When CsTaO2F2 in P4/mmm, No. 123 is calculated with r²SCAN+rVV10, the cell volume per atom is 17 A^3/atom.
When BaB2O2F4 in P2_1/c, No. 14 is calculated with r2SCAN, the optical dielectric constant calculated with r2SCAN is 2.09.
When CuMnF4 in C2/m, No. 12 is calculated with HSE06, the calculated band gap is 3.1 eV.
We ran r2SCAN on YbAcBe2Si2 in P63/mmc and found that its cell volume per atom is 20 A^3/atom.
We ran HSE06 on CsPt2ScTe6 in P-31m, No. 162 and found that its calculated band gap is 0.8 eV.
When TiNbPd in Pnma is calculated with r2SCAN, the formation energy is -0.2 eV/atom.
When Hg7Ga11Ge7P25 in P1, No. 1 is calculated with HSE06, the calculated band gap is 1.6 eV.
When Sc2SnC MAX phase is calculated with r2SCAN, the cell volume per atom is 18 A^3/atom.